Simulation summary

Zr₃Pd₅ (P4/mmm), neutral Zr on the Pd site (site 2 of 3), Zr-rich limit, 32-atom supercell; DFT-r2SCAN; E_f 1.17 eV
Sr₂Rh₅Zn₅ (Pmmm), neutral Zn-site vacancy (next to 4 Rh and 4 Zn), 24-atom simulation cell, with respect to the elemental phases; SOGGA (remark: doubtful: it includes the strain energy of another functional's geometry); E_f 2.04 eV
Nb₂WSe₂Te₄ (P3m1), neutral W on the Te site (site 4 of 4), 36-atom simulation cell, with respect to the elemental phases; PET-OMat-S (machine-learned potential) (remark: doubtful: it includes the strain energy of another functional's geometry); E_f 3.80 eV
Au4Zn3In (P4/mmm), neutral Zn-on-Au antisite, 32-atom cell, from the pure elements; mBEEF (remark: doubtful: it includes the strain energy of another functional's geometry); E_f 0.29 eV